{"formula": "V", "sg": "Im-3m, #229", "case": "diffusion of interstitial H, over-barrier hopping only", "xc": "r2SCAN + harmonic transition-state theory", "remark": "this method missed its lab check on activation energies; run without spin, though r2SCAN would give the crystal moments; rough, as the barrier is comparable to kT", "diffusion isotope effect D_D/D_H (T = 100 °C)": 0.58, "diffusion isotope effect D_D/D_H (T = 400 °C)": 0.67, "diffusion isotope effect D_D/D_H (T = 800 °C)": 0.70}